First-principles data

With PBEsol + Landauer transport, we obtain for Co at the coherent twin boundary of a Σ3 (111)[1-10] symmetric tilt bicrystal of fcc Ir (substitutional at Ir site, 5.21 solute atoms/nm²) (remark: the same calculation in r2SCAN missed its lab check on pure metals' clean boundaries; what a magnetic solute adds depends strongly on the functional; may not be converged) a spin-up RA product of 0.723 fΩ m² and a specific resistance of the spin-down channel of 0.321 fΩ m².

Calculations on Mn at the [1-10] Σ19 (331) symmetric tilt GB in fcc Cu (substitutional at Cu site, 3.59 solute atoms/nm²) with r2SCAN + Landauer transport (remark: this method missed its lab check on pure metals' clean boundaries; what a magnetic solute adds depends strongly on the functional; may not be converged) yield a spin-up RA product of 0.503 fΩ m² and a specific resistance of the spin-down channel of 0.923 fΩ m².

Calculations on the Mn_Ni substitutional defect at the (011) twin boundary of MnP-type NiSi (1.51 at/nm² of solute) with LDA + Landauer transport (remark: the same calculation in r2SCAN missed its lab check on pure metals' clean boundaries; what a magnetic solute adds depends strongly on the functional; the functionals differ on the solute's moment; may not be converged; its magnetic state is unsure) yield a spin-up RA product of 3.82 fΩ m² and a specific resistance of the spin-down channel of 3.82 fΩ m².

With PBEsol + Landauer transport, we obtain for L1₂ Al₃Sc Σ11 (113)[1-10] symmetric tilt grain boundary with Co replacing Al (0.9 at/nm² of solute) (remark: the same calculation in r2SCAN missed its lab check on pure metals' clean boundaries; the solute hardly binds there; the solute's site lies off the boundary plane; what a magnetic solute adds depends strongly on the functional; the functionals differ on the solute's moment; may not be converged; its magnetic state is unsure) a spin-up RA product of 3.62 fΩ m² and a specific resistance of the spin-down channel of 3.69 fΩ m².

With LDA + Landauer transport, we obtain for the Mn-decorated (21-31) twin boundary of hcp-Ru (substitutional at Ru site, 1.07 solute atoms/nm²) (remark: the same calculation in r2SCAN missed its lab check on pure metals' clean boundaries; what a magnetic solute adds depends strongly on the functional; may not be converged) a spin-up RA product of 1.53 fΩ m² and a specific resistance of the spin-down channel of 1.56 fΩ m².